Relaxed structures from a DFT study of Ge on Te's site in Bi3SbTe6 (R-3m)

They can include metastable forms and reference structures, such as a clean host or a free molecule. Learned potentials proposed many of the starting structures, and made any amorphous part.

A periodic cell (Bi36GeSb12Te71, charge -2), relaxed in r2SCAN+rVV10:
120
Lattice="-4.3691 -12.6126 10.4233 -13.1074 2.5225 10.4233 -13.1074 -2.5225 -10.4233" pbc="T T T"
Te -13.107 -2.521 -10.41
Te -15.329 -3.806 -6.641
Te -10.885 -3.8 -6.638
Ge -13.103 -2.52 -4.062
Te -15.367 -6.253 -3.741
Te -17.466 -2.612 -3.744
Te -8.747 -2.607 -3.75
Bi -13.109 -4.783 -2.303
Bi -15.07 -1.4 -2.302
Bi -11.146 -1.395 -2.298
Bi -15.276 -8.795 -2.008
Sb -17.463 -5.036 -1.984
Sb -8.758 -5.027 -1.997
Bi -19.628 -1.268 -2.011
Bi -6.583 -1.269 -2.02
Te -19.661 -11.357 0.016
Te -15.294 -11.354 0.01
Te -21.85 -7.568 0.01
Te -17.476 -7.576 0.009
Te -13.099 -7.561 0.012
Te -8.734 -7.564 0.006
Te -24.036 -3.78 0.015
Te -19.669 -3.779 0.007
Te -15.28 -3.776 -0.002
Te -10.93 -3.777 0.009
Te -6.548 -3.782 0.015
Te -21.848 -0.002 0.01
Te -13.105 -0.004 0.011
Te -8.744 -0.002 0.027
Te -4.366 -0.002 0.015
Bi -13.091 -10.042 1.995
Bi -24.033 -6.297 2.042
Bi -19.638 -6.296 2.044
Bi -15.277 -6.273 1.988
Bi -10.927 -6.272 1.991
Bi -6.573 -6.291 2.043
Bi -17.442 -2.525 1.986
Sb -13.104 -2.517 1.976
Bi -8.772 -2.533 1.994
Sb -4.37 -2.501 2.044
Bi -19.675 -13.861 2.077
Bi -15.243 -13.84 2.086
Bi -21.845 -10.124 2.054
Sb -17.456 -10.095 2.053
Bi -26.207 -2.509 2.065
Sb -21.837 -2.494 2.051
Te -24.086 -8.86 3.736
Te -19.596 -8.853 3.737
Te -10.855 -8.852 3.724
Te -6.611 -8.861 3.737
Te -15.345 -8.848 3.723
Te -21.836 -4.977 3.735
Te -13.105 -4.966 3.717
Te -4.372 -4.976 3.737
Te -19.707 -1.298 3.723
Te -15.226 -1.297 3.716
Te -10.989 -1.298 3.722
Te -6.502 -1.301 3.729
Te -21.848 -12.614 3.803
Te -17.472 -12.568 3.782
Te -13.089 -12.599 3.789
Te -26.21 -5.041 3.804
Te -17.458 -5.033 3.771
Te -8.748 -5.039 3.783
Te -13.114 -7.589 6.649
Te -24.081 -11.316 6.715
Te -19.577 -11.314 6.672
Te -15.371 -11.321 6.669
Te -10.871 -11.322 6.711
Te -6.618 -11.315 6.714
Te -26.21 -7.631 6.718
Te -21.849 -7.571 6.655
Te -17.476 -7.641 6.711
Te -8.741 -7.647 6.713
Te -4.359 -7.56 6.661
Te -6.494 -3.75 6.723
Te -23.952 -3.728 6.676
Te -19.722 -3.742 6.717
Te -15.231 -3.747 6.711
Te -10.988 -3.749 6.711
Te -13.109 -0.07 6.715
Te -17.491 0.006 6.656
Te -8.723 0.008 6.657
Sb -26.205 -10.087 8.449
Bi -21.822 -10.11 8.402
Sb -17.481 -10.125 8.417
Bi -13.135 -10.122 8.397
Sb -8.74 -10.1 8.443
Bi -4.362 -10.076 8.413
Bi -24.03 -6.274 8.403
Bi -19.676 -6.315 8.396
Bi -15.288 -6.319 8.399
Bi -10.939 -6.321 8.401
Bi -6.543 -6.316 8.411
Bi -17.478 -2.508 8.405
Sb -13.109 -2.521 8.445
Bi -8.741 -2.511 8.409
Bi -15.299 1.261 8.417
Bi -10.91 1.259 8.414
Te -21.834 -12.607 10.438
Te -24.019 -8.822 10.424
Te -19.653 -8.825 10.431
Te -15.29 -8.827 10.434
Te -10.922 -8.828 10.432
Te -17.473 -5.045 10.436
Te -13.105 -5.041 10.433
Te -15.285 -1.257 10.438
Bi -23.983 -11.356 12.417
Bi -19.638 -11.369 12.415
Bi -15.322 -11.373 12.418
Bi -10.979 -11.383 12.414
Sb -21.848 -7.567 12.447
Sb -13.105 -7.582 12.439
Bi -17.476 -7.591 12.468
Bi -15.282 -3.774 12.461
Te -21.836 -10.018 14.15
Te -13.112 -10.019 14.148
Te -17.477 -10.099 14.21
Te -15.226 -6.341 14.156
Te -15.224 -8.789 17.139

A periodic cell (Bi36GeSb12Te71), relaxed in r2SCAN+rVV10:
120
Lattice="-4.3691 -12.6126 10.4233 -13.1074 2.5225 10.4233 -13.1074 -2.5225 -10.4233" pbc="T T T"
Te -13.108 -2.52 -10.37
Te -15.066 -3.65 -6.329
Ge -13.3 -2.629 -4.415
Te -15.404 -6.319 -3.773
Te -17.561 -2.618 -3.776
Te -8.727 -2.565 -3.721
Bi -13.213 -4.811 -2.455
Bi -15.156 -1.439 -2.467
Sb -8.813 -5.062 -2.099
Bi -6.461 -1.238 -2.075
Bi -15.286 -8.831 -1.992
Sb -17.504 -5.052 -1.963
Bi -19.661 -1.253 -1.994
Bi -10.802 -1.186 -1.913
Te -8.777 -0.025 -0.062
Te -15.302 -11.358 0.035
Te -21.853 -7.574 0.019
Te -17.486 -7.569 -0.001
Te -8.735 -7.558 0.018
Te -13.096 -7.54 0.004
Te -24.051 -3.777 0.038
Te -19.666 -3.792 -0.001
Te -15.286 -3.78 -0.036
Te -10.954 -3.806 -0.018
Te -21.859 0.001 0.035
Te -17.456 -0.003 -0.002
Te -13.145 -0.025 -0.035
Te -4.377 0.005 0.022
Te -6.495 -3.749 0.101
Bi -21.834 -10.077 2.042
Bi -13.102 -10.035 1.995
Bi -15.289 -6.257 1.971
Bi -10.942 -6.312 2.036
Bi -8.869 -2.587 2.041
Sb -4.548 -2.614 1.954
Bi -17.436 -2.535 1.975
Sb -13.137 -2.535 1.955
Bi -15.208 -13.827 2.111
Sb -17.451 -10.064 2.052
Bi -6.601 -6.36 2.086
Bi -24.04 -6.294 2.058
Bi -19.633 -6.282 2.069
Sb -21.815 -2.511 2.065
Bi -19.582 -13.85 2.153
Bi -26.159 -2.49 2.168
Te -24.099 -8.877 3.738
Te -10.868 -8.861 3.74
Te -15.363 -8.842 3.726
Te -13.13 -4.97 3.719
Te -4.408 -4.989 3.743
Te -19.694 -1.306 3.733
Te -15.233 -1.304 3.709
Te -11.046 -1.303 3.732
Te -6.562 -1.333 3.721
Te -13.064 -12.585 3.795
Te -17.446 -12.508 3.807
Te -6.619 -8.899 3.763
Te -19.617 -8.847 3.751
Te -26.209 -5.055 3.843
Te -8.772 -5.056 3.823
Te -21.83 -4.987 3.756
Te -17.458 -5.03 3.784
Te -23.92 -1.28 3.811
Te -21.836 -12.592 3.86
Te -19.609 -11.304 6.633
Te -21.854 -7.568 6.647
Te -13.108 -7.537 6.613
Te -23.962 -3.761 6.632
Te -17.425 0 6.632
Te -24.103 -11.32 6.709
Te -15.346 -11.33 6.706
Te -10.851 -11.311 6.679
Te -6.601 -11.322 6.717
Te -26.211 -7.638 6.715
Te -17.481 -7.635 6.698
Te -8.737 -7.638 6.714
Te -4.351 -7.57 6.66
Te -6.512 -3.757 6.721
Te -19.705 -3.738 6.711
Te -15.229 -3.744 6.71
Te -10.995 -3.746 6.719
Te -13.106 -0.065 6.726
Te -8.742 0.011 6.656
Sb -26.214 -10.098 8.438
Bi -21.832 -10.109 8.393
Sb -17.485 -10.114 8.408
Sb -8.72 -10.094 8.446
Bi -4.365 -10.084 8.418
Bi -13.092 -10.027 8.351
Bi -24.041 -6.318 8.416
Bi -19.683 -6.318 8.392
Bi -15.295 -6.315 8.395
Bi -10.927 -6.306 8.411
Bi -6.544 -6.328 8.404
Bi -17.43 -2.507 8.402
Bi -8.758 -2.497 8.401
Bi -15.271 1.27 8.447
Bi -10.913 1.255 8.416
Sb -13.108 -2.512 8.465
Te -10.938 -8.856 10.431
Te -6.577 -8.861 10.445
Te -24.025 -8.824 10.428
Te -19.665 -8.827 10.43
Te -15.301 -8.838 10.415
Te -17.478 -5.042 10.448
Te -13.113 -5.045 10.446
Te -15.278 -1.248 10.469
Bi -23.981 -11.381 12.423
Bi -19.664 -11.353 12.449
Bi -15.386 -11.373 12.423
Sb -21.857 -7.578 12.432
Sb -13.116 -7.583 12.446
Bi -17.474 -7.588 12.468
Bi -15.286 -3.773 12.48
Bi -10.855 -11.319 12.565
Te -13.143 -10.046 14.144
Te -17.486 -10.103 14.224
Te -21.839 -10.031 14.157
Te -15.236 -6.35 14.17
Te -15.233 -8.796 17.139

A periodic cell (Bi36GeSb12Te71, charge +2), relaxed in r2SCAN+rVV10:
120
Lattice="-4.3691 -12.6126 10.4233 -13.1074 2.5225 10.4233 -13.1074 -2.5225 -10.4233" pbc="T T T"
Te -15.217 -3.754 -6.609
Te -10.948 -3.759 -6.637
Ge -13.077 -2.575 -5.28
Te -15.295 -6.2 -3.745
Te -10.911 -6.201 -3.73
Te -17.453 -2.579 -3.723
Te -8.763 -2.577 -3.716
Bi -13.126 -4.686 -2.173
Sb -8.804 -5.062 -2.08
Sb -17.426 -5.038 -2.136
Bi -6.522 -1.255 -2.082
Bi -19.702 -1.244 -2.073
Bi -15.263 -8.81 -2.031
Bi -15.306 -1.276 -1.899
Bi -10.88 -1.262 -1.894
Te -17.412 -0.038 -0.075
Te -8.799 -0.038 -0.065
Te -15.284 -11.343 -0.028
Te -21.834 -7.566 -0.005
Te -17.471 -7.589 0.044
Te -8.737 -7.558 0.009
Te -13.104 -7.484 -0.025
Te -24.023 -3.779 -0.004
Te -15.288 -3.821 0.012
Te -10.932 -3.806 0.02
Te -13.109 0 0.034
Te -4.379 -0.002 0.001
Te -19.678 -3.773 0.052
Te -6.524 -3.767 0.073
Sb -17.46 -9.971 1.906
Bi -13.095 -9.997 1.932
Sb -21.693 -2.604 1.857
Sb -4.516 -2.625 1.867
Bi -19.646 -13.865 1.99
Bi -15.266 -13.834 2.003
Bi -21.844 -10.085 2.005
Bi -24.031 -6.311 2.023
Bi -26.203 -2.554 1.984
Sb -13.104 -2.528 2.013
Bi -6.576 -6.352 2.07
Bi -19.651 -6.32 2.084
Bi -15.269 -6.289 2.076
Bi -10.912 -6.315 2.056
Bi -8.795 -2.554 2.091
Bi -17.422 -2.538 2.089
Te -13.098 -12.577 3.737
Te -24.085 -8.87 3.714
Te -19.586 -8.89 3.719
Te -15.354 -8.882 3.703
Te -10.861 -8.881 3.715
Te -6.614 -8.896 3.744
Te -21.833 -4.96 3.708
Te -4.385 -4.98 3.709
Te -19.7 -1.306 3.689
Te -6.515 -1.319 3.706
Te -21.829 -12.61 3.776
Te -17.463 -12.618 3.777
Te -8.743 -5.061 3.825
Te -26.202 -5.041 3.773
Te -17.465 -5.049 3.825
Te -13.092 -4.972 3.759
Te -15.21 -1.286 3.755
Te -11.008 -1.291 3.759
Te -13.115 -7.563 6.623
Te -21.86 -7.539 6.627
Te -4.345 -7.544 6.628
Te -17.467 -0.011 6.618
Te -8.751 -0.007 6.607
Te -19.581 -11.382 6.715
Te -15.363 -11.373 6.717
Te -24.089 -11.313 6.671
Te -10.862 -11.318 6.679
Te -6.619 -11.323 6.686
Te -17.484 -7.656 6.701
Te -26.207 -7.61 6.691
Te -8.741 -7.643 6.696
Te -19.732 -3.753 6.697
Te -15.235 -3.76 6.701
Te -10.991 -3.757 6.701
Te -6.493 -3.752 6.675
Te -13.116 -0.076 6.696
Sb -26.211 -10.083 8.392
Bi -21.832 -10.055 8.356
Sb -17.476 -10.11 8.407
Bi -13.118 -10.066 8.362
Sb -8.74 -10.095 8.409
Bi -4.368 -10.075 8.354
Bi -24.042 -6.279 8.411
Bi -19.679 -6.324 8.401
Bi -15.293 -6.336 8.402
Bi -10.937 -6.327 8.404
Bi -6.544 -6.327 8.371
Bi -17.474 -2.531 8.364
Sb -13.117 -2.533 8.411
Bi -8.752 -2.521 8.361
Bi -15.3 1.259 8.388
Bi -10.92 1.26 8.364
Te -26.202 -12.607 10.4
Te -10.936 -8.852 10.415
Te -24.012 -8.831 10.391
Te -19.661 -8.839 10.421
Te -15.291 -8.841 10.425
Te -6.556 -8.839 10.407
Te -17.482 -5.045 10.43
Te -13.108 -5.048 10.426
Te -15.294 -1.259 10.437
Sb -21.836 -7.563 12.409
Bi -17.468 -7.57 12.45
Sb -13.107 -7.562 12.414
Bi -24.062 -11.307 12.475
Bi -19.643 -11.326 12.486
Bi -15.308 -11.328 12.496
Bi -10.879 -11.33 12.505
Bi -15.286 -3.79 12.461
Te -21.85 -10.011 14.149
Te -17.476 -10.078 14.231
Te -13.102 -10.013 14.158
Te -15.225 -6.345 14.151
Te -15.229 -8.792 17.097
Te -17.473 -10.086 20.829

A periodic cell (Bi36GeSb12Te71, charge +4), relaxed in r2SCAN+rVV10:
120
Lattice="-4.3691 -12.6126 10.4233 -13.1074 2.5225 10.4233 -13.1074 -2.5225 -10.4233" pbc="T T T"
Te -10.99 -3.719 -6.667
Te -15.199 -3.731 -6.648
Ge -13.099 -2.519 -5.311
Te -15.301 -6.249 -3.763
Te -17.445 -2.564 -3.767
Te -10.903 -6.241 -3.727
Te -8.755 -2.582 -3.733
Sb -17.418 -5.01 -2.215
Bi -15.313 -8.898 -2.137
Sb -8.797 -5.087 -2.09
Bi -6.516 -1.262 -2.12
Bi -19.724 -1.245 -2.133
Bi -15.379 -1.159 -1.867
Bi -10.807 -1.18 -1.903
Bi -13.093 -5.164 -1.829
Te -15.273 -11.327 -0.057
Te -13.113 -7.528 -0.072
Te -17.44 -0.03 -0.083
Te -8.79 -0.036 -0.082
Te -17.469 -7.583 0.041
Te -8.752 -7.565 -0.019
Te -19.672 -3.77 0.042
Te -15.322 -3.806 0.028
Te -10.91 -3.795 0.026
Te -4.4 -0.009 -0.023
Te -6.537 -3.766 0.053
Sb -17.476 -9.898 1.795
Sb -21.69 -2.623 1.791
Sb -4.531 -2.635 1.822
Bi -19.682 -13.867 1.925
Bi -15.319 -13.889 1.902
Bi -21.846 -10.072 1.989
Bi -6.571 -6.361 2.044
Bi -24.042 -6.312 2.004
Bi -26.221 -2.572 1.95
Sb -13.105 -2.516 2.013
Bi -13.112 -10.152 2.106
Bi -19.673 -6.308 2.066
Bi -10.89 -6.296 2.061
Bi -15.284 -6.246 2.108
Bi -17.424 -2.538 2.111
Bi -8.778 -2.545 2.118
Te -17.476 -12.703 3.747
Te -24.089 -8.868 3.698
Te -19.579 -8.883 3.686
Te -15.369 -8.872 3.7
Te -10.856 -8.884 3.716
Te -4.393 -4.978 3.688
Te -21.846 -4.938 3.684
Te -19.724 -1.301 3.7
Te -6.497 -1.315 3.705
Te -21.821 -12.6 3.769
Te -13.14 -12.633 3.794
Te -8.738 -5.067 3.82
Te -26.209 -5.042 3.753
Te -17.479 -5.044 3.836
Te -13.084 -4.96 3.757
Te -15.205 -1.276 3.756
Te -11.01 -1.281 3.755
Te -24.093 -11.314 6.634
Te -26.207 -7.638 6.632
Te -21.833 -7.559 6.58
Te -13.111 -7.551 6.601
Te -4.389 -7.578 6.565
Te -6.499 -3.751 6.644
Te -17.471 -0.019 6.58
Te -8.761 -0.016 6.572
Te -19.596 -11.359 6.701
Te -15.361 -11.343 6.7
Te -10.86 -11.312 6.658
Te -6.627 -11.327 6.663
Te -17.481 -7.651 6.687
Te -8.75 -7.64 6.677
Te -19.732 -3.756 6.675
Te -15.237 -3.758 6.681
Te -10.993 -3.756 6.684
Te -13.121 -0.077 6.672
Sb -26.225 -10.102 8.349
Bi -4.379 -10.092 8.331
Bi -21.854 -10.039 8.343
Bi -13.106 -10.035 8.346
Bi -6.567 -6.324 8.333
Bi -17.48 -2.538 8.346
Bi -8.759 -2.524 8.337
Bi -15.326 1.242 8.339
Bi -10.924 1.25 8.333
Sb -17.476 -10.086 8.408
Sb -8.752 -10.097 8.382
Bi -23.996 -6.374 8.362
Bi -19.666 -6.324 8.391
Bi -15.288 -6.332 8.386
Bi -10.946 -6.322 8.396
Sb -13.124 -2.538 8.384
Te -26.189 -12.6 10.367
Te -17.48 -12.605 10.441
Te -10.938 -8.855 10.398
Te -24.031 -8.829 10.367
Te -19.673 -8.84 10.396
Te -15.294 -8.842 10.404
Te -6.551 -8.829 10.393
Te -17.487 -5.044 10.406
Te -13.11 -5.046 10.41
Te -8.722 -5.041 10.403
Te -15.302 -1.259 10.418
Te -10.907 -1.255 10.404
Sb -21.844 -7.57 12.379
Bi -17.471 -7.568 12.431
Sb -13.109 -7.557 12.395
Bi -15.292 -3.79 12.45
Bi -24.084 -11.33 12.53
Bi -19.632 -11.322 12.483
Bi -15.309 -11.316 12.495
Bi -10.862 -11.31 12.525
Te -21.854 -10.01 14.137
Te -13.104 -10.008 14.15
Te -19.731 -6.379 14.139
Te -15.231 -6.348 14.131
Te -17.478 -10.07 14.221
Te -15.24 -8.8 17.067
Te -17.479 -10.089 20.802

A periodic cell (Bi36GeSb12Te71, charge +3, atomic moments summing to 0.6 μB), relaxed in r2SCAN+rVV10:
120
Lattice="-4.3691 -12.6126 10.4233 -13.1074 2.5225 10.4233 -13.1074 -2.5225 -10.4233" pbc="T T T"
Te -15.339 -3.799 -6.935
Ge -14.832 -3.524 -4.287
Te -10.924 -6.251 -3.688
Te -15.318 -6.204 -3.665
Te -17.35 -2.624 -3.693
Te -8.811 -2.58 -3.716
Sb -8.797 -5.077 -2.074
Bi -6.547 -1.27 -2.105
Bi -15.326 -8.992 -1.97
Sb -17.501 -5.066 -1.867
Bi -19.785 -1.174 -1.909
Bi -15.198 -1.216 -1.915
Bi -10.886 -1.193 -1.887
Bi -13.084 -5.171 -1.743
Te -8.812 -0.038 -0.078
Te -15.282 -11.359 -0.047
Te -17.477 -7.567 0.006
Te -13.108 -7.561 -0.006
Te -8.771 -7.566 0.001
Te -19.653 -3.784 0.006
Te -6.585 -3.78 0.008
Te -17.453 -0.004 0.029
Te -15.313 -3.782 0.084
Te -10.919 -3.785 0.058
Sb -4.535 -2.625 1.822
Bi -19.68 -13.771 1.882
Bi -26.139 -2.599 1.907
Bi -21.864 -10.067 1.977
Sb -17.49 -10.059 2.029
Bi -24.049 -6.311 1.995
Bi -19.663 -6.299 2.04
Bi -6.575 -6.338 2.034
Sb -21.835 -2.543 2.039
Bi -15.345 -13.888 2.07
Bi -13.101 -10.175 2.139
Bi -15.321 -6.276 2.11
Bi -10.895 -6.289 2.102
Bi -17.476 -2.53 2.106
Sb -13.1 -2.503 2.078
Bi -8.756 -2.536 2.113
Te -17.508 -12.56 3.705
Te -24.087 -8.858 3.704
Te -19.615 -8.879 3.723
Te -10.865 -8.877 3.749
Te -6.624 -8.872 3.724
Te -26.209 -5.031 3.748
Te -21.865 -4.966 3.727
Te -4.387 -4.964 3.677
Te -23.99 -1.297 3.704
Te -6.478 -1.297 3.698
Te -21.825 -12.599 3.752
Te -13.133 -12.645 3.82
Te -15.375 -8.882 3.759
Te -17.502 -5.051 3.839
Te -13.109 -4.969 3.778
Te -8.722 -5.046 3.834
Te -19.748 -1.281 3.766
Te -15.238 -1.281 3.781
Te -10.976 -1.267 3.784
Te -21.845 -7.592 6.622
Te -13.121 -7.55 6.609
Te -4.367 -7.564 6.6
Te -17.487 -0.012 6.59
Te -8.704 0.023 6.624
Te -19.592 -11.351 6.74
Te -24.084 -11.331 6.694
Te -15.383 -11.334 6.725
Te -10.88 -11.31 6.665
Te -6.64 -11.322 6.655
Te -26.231 -7.632 6.674
Te -17.499 -7.648 6.708
Te -8.746 -7.626 6.664
Te -19.759 -3.764 6.681
Te -15.247 -3.758 6.683
Te -10.98 -3.745 6.671
Te -6.453 -3.721 6.695
Te -13.127 -0.078 6.66
Bi -4.397 -10.106 8.324
Bi -6.558 -6.293 8.329
Bi -8.722 -2.512 8.33
Bi -15.327 1.247 8.35
Bi -10.94 1.243 8.319
Sb -26.224 -10.093 8.355
Bi -21.849 -10.078 8.401
Sb -17.48 -10.074 8.435
Sb -8.759 -10.089 8.384
Bi -13.117 -10.043 8.355
Bi -24.005 -6.373 8.377
Bi -19.689 -6.321 8.414
Bi -15.297 -6.322 8.388
Bi -10.935 -6.306 8.367
Bi -17.492 -2.528 8.355
Sb -13.12 -2.533 8.388
Te -26.213 -12.591 10.365
Te -8.782 -12.611 10.368
Te -24.055 -8.82 10.417
Te -19.681 -8.827 10.441
Te -15.293 -8.831 10.426
Te -10.938 -8.837 10.394
Te -6.553 -8.8 10.373
Te -17.494 -5.044 10.413
Te -13.108 -5.042 10.404
Te -8.73 -5.037 10.4
Te -15.305 -1.266 10.378
Te -10.889 -1.262 10.384
Te -17.483 -12.584 10.491
Sb -21.848 -7.559 12.398
Sb -13.112 -7.547 12.4
Bi -15.289 -3.775 12.432
Bi -24.002 -11.363 12.467
Bi -19.651 -11.32 12.521
Bi -15.299 -11.3 12.519
Bi -10.868 -11.306 12.486
Bi -17.473 -7.563 12.452
Te -15.223 -6.324 14.133
Te -21.872 -10 14.164
Te -13.082 -9.995 14.155
Te -17.468 -10.058 14.251
Te -15.237 -8.794 17.067
Te -17.466 -10.081 20.798

A periodic cell (Bi18GeSb6Te35), relaxed in r2SCAN+rVV10:
60
Lattice="-4.3691 -2.5225 -10.4233 8.7383 5.045 -10.4233 0 -15.1351 0" pbc="T T T"
Te 4.374 -12.6 -20.796
Sb 4.356 -7.54 -18.869
Bi 4.286 0.039 -18.704
Te 2.033 -13.905 -17.125
Te 4.276 -9.922 -17.116
Te 2.253 -6.292 -17.105
Te 4.375 -2.546 -17.064
Te 5.938 1.604 -16.473
Te -0.025 -12.695 -14.282
Te 2.214 -8.767 -14.301
Te 6.527 -8.808 -14.251
Te 6.635 -1.248 -14.251
Te 4.353 -5.108 -14.219
Te -0.018 -5.025 -14.231
Te 2.142 -1.22 -14.219
Ge 4.527 2.459 -14.229
Bi 2.292 -11.419 -12.887
Sb 4.442 -7.607 -12.598
Bi 4.431 0.095 -12.65
Bi 6.535 3.712 -12.612
Bi -2.179 -11.361 -12.455
Bi -0.055 -7.569 -12.498
Bi -2.17 -3.776 -12.464
Bi 6.563 -3.766 -12.512
Bi 2.177 -3.728 -12.465
Sb 0.053 -0.011 -12.458
Te 2.185 -13.865 -10.498
Te 0.031 -10.125 -10.486
Te 4.362 -10.105 -10.471
Te -2.2 -6.318 -10.501
Te 6.512 -6.307 -10.466
Te -0.009 -2.494 -10.461
Te -2.207 -13.922 -10.413
Te 2.151 -6.29 -10.385
Te 4.371 -2.539 -10.418
Te 6.613 1.304 -10.396
Sb 0.204 -5.151 -8.563
Bi -2.149 -8.847 -8.489
Bi 6.463 -8.839 -8.491
Bi 2.148 -1.225 -8.471
Sb 4.332 2.502 -8.474
Bi -0.011 -12.66 -8.448
Bi 2.23 -8.913 -8.401
Bi 4.43 -4.996 -8.403
Bi 6.552 -1.219 -8.4
Bi -2.343 -16.395 -8.206
Te 0.035 -7.518 -6.763
Te -2.235 -11.365 -6.737
Te 2.222 -11.432 -6.706
Te 2.107 -3.832 -6.741
Te 4.35 0.064 -6.721
Te 0.005 -15.116 -6.619
Te 4.344 -7.58 -6.644
Te 0.005 -10.102 -3.813
Te 2.108 -6.299 -3.779
Te 0.039 -2.569 -3.801
Te 2.247 1.294 -3.766
Bi 0.037 -12.615 -2.05
Sb 0.026 -5.039 -2.047
Te -0.003 -7.557 -0.078

A periodic cell (Bi36GeSb12Te71, charge +4), relaxed in r2SCAN+rVV10:
120
Lattice="-4.3691 -12.6126 10.4233 -13.1074 2.5225 10.4233 -13.1074 -2.5225 -10.4233" pbc="T T T"
Te -15.308 -3.793 -6.851
Ge -14.878 -3.539 -4.25
Te -10.893 -6.253 -3.718
Te -15.32 -6.208 -3.722
Te -17.415 -2.613 -3.72
Te -8.743 -2.574 -3.737
Sb -8.783 -5.097 -2.086
Bi -6.506 -1.269 -2.108
Bi -15.319 -9.011 -1.96
Bi -19.823 -1.193 -1.956
Sb -17.532 -5.082 -1.888
Bi -10.796 -1.184 -1.894
Bi -13.075 -5.198 -1.794
Bi -15.4 -1.137 -1.813
Te -8.788 -0.031 -0.077
Te -15.29 -11.36 -0.04
Te -17.481 -7.569 -0.001
Te -13.099 -7.56 -0.028
Te -8.755 -7.577 -0.005
Te -23.995 -3.787 -0.014
Te -19.657 -3.794 -0.006
Te -10.915 -3.8 0.032
Te -6.558 -3.779 0.038
Te -15.316 -3.802 0.061
Bi -19.669 -13.757 1.924
Sb -4.532 -2.635 1.855
Bi -15.356 -13.913 2.045
Bi -21.858 -10.065 2.003
Sb -17.49 -10.066 2.039
Bi -24.044 -6.32 2.018
Bi -19.664 -6.3 2.036
Bi -26.122 -2.617 1.951
Sb -21.842 -2.544 2.043
Bi -15.317 -6.276 2.101
Bi -10.884 -6.287 2.094
Bi -6.564 -6.347 2.052
Bi -17.467 -2.552 2.104
Sb -13.101 -2.515 2.065
Bi -8.758 -2.542 2.124
Bi -13.105 -10.162 2.153
Te -17.494 -12.56 3.718
Te -24.095 -8.869 3.737
Te -19.622 -8.883 3.75
Te -6.622 -8.89 3.747
Te -4.393 -4.989 3.709
Te -23.981 -1.298 3.725
Te -6.504 -1.31 3.727
Te -21.825 -12.594 3.813
Te -15.372 -8.888 3.781
Te -10.879 -8.88 3.757
Te -26.205 -5.053 3.801
Te -17.502 -5.058 3.847
Te -8.736 -5.061 3.849
Te -21.866 -4.981 3.75
Te -13.119 -4.988 3.778
Te -19.738 -1.291 3.782
Te -15.247 -1.299 3.775
Te -11.003 -1.288 3.791
Te -13.152 -12.64 3.879
Te -10.851 -11.312 6.646
Te -6.615 -11.328 6.647
Te -21.83 -7.566 6.573
Te -8.732 -7.623 6.647
Te -4.352 -7.572 6.591
Te -13.101 -7.545 6.573
Te -10.977 -3.75 6.648
Te -17.449 -0.011 6.574
Te -8.737 0.015 6.598
Te -19.599 -11.354 6.714
Te -24.097 -11.327 6.663
Te -15.345 -11.335 6.692
Te -26.218 -7.635 6.662
Te -17.475 -7.639 6.674
Te -19.712 -3.755 6.655
Te -15.23 -3.753 6.666
Te -6.471 -3.734 6.67
Te -13.121 -0.07 6.652
Sb -26.23 -10.102 8.346
Bi -4.397 -10.113 8.326
Bi -21.865 -10.04 8.347
Bi -13.105 -10.032 8.333
Bi -6.558 -6.304 8.316
Bi -8.741 -2.528 8.319
Bi -10.955 1.241 8.329
Sb -17.478 -10.082 8.413
Sb -8.756 -10.098 8.377
Bi -23.996 -6.384 8.36
Bi -19.668 -6.319 8.392
Bi -15.288 -6.334 8.372
Bi -10.933 -6.313 8.361
Bi -17.473 -2.532 8.356
Sb -13.127 -2.542 8.38
Bi -15.324 1.24 8.355
Te -26.222 -12.601 10.382
Te -21.834 -12.613 10.394
Te -8.763 -12.604 10.393
Te -24.046 -8.835 10.414
Te -19.678 -8.837 10.419
Te -15.289 -8.84 10.416
Te -10.93 -8.845 10.4
Te -6.547 -8.803 10.401
Te -17.483 -5.05 10.412
Te -13.106 -5.046 10.41
Te -8.731 -5.046 10.405
Te -15.291 -1.266 10.403
Te -17.483 -12.602 10.456
Sb -21.836 -7.561 12.408
Sb -13.106 -7.553 12.416
Bi -19.625 -11.322 12.515
Bi -15.299 -11.311 12.523
Bi -10.836 -11.293 12.53
Bi -17.464 -7.562 12.454
Bi -15.271 -3.778 12.457
Bi -24.088 -11.314 12.575
Te -21.864 -10.025 14.177
Te -13.108 -10.013 14.175
Te -15.236 -6.346 14.158
Te -17.48 -10.075 14.256
Te -15.239 -8.8 17.056
Te -17.47 -10.084 20.833
